Simulation summary

## Si3As2S3 (Imm2), temperature: 300, carriers: holes, doping: 19
r²SCAN results
AMSET-calculated p-type mobility at room temperature along the axis with the second-highest mobility: 76 cm²/Vs
POP share of the total hole scattering rate at room temperature (pure crystal): 86 %
hole POP scattering rate at room temperature (undoped crystal): 23.4 per ps
AMSET carrier mobility at a p-type doping level of 10¹⁹ cm⁻³ and T = 300 K: 105 cm²/Vs
p-type conductivity at p = 10¹⁹ cm⁻³ and 300 K (AMSET): 169 S/cm
maximum p-type power factor along the best axis at room temperature from AMSET: 27.4 μW/(cm K²)